Simulation summary

- AgP2O6 (Cmcm), at 600 K: r2SCAN meta-GGA κL 2.8 W/(m K), isotopically pure κph 2.8 W/(m K), lattice thermal conductivity κL for 100 nm grains 2.7 W/(m K), lattice contribution to the thermal diffusivity 1.0 mm²/s, isochoric heat capacity per unit volume 2.82 MJ/(m³ K), heat-capacity-weighted mean anharmonic linewidth relative to frequency (%) 4.6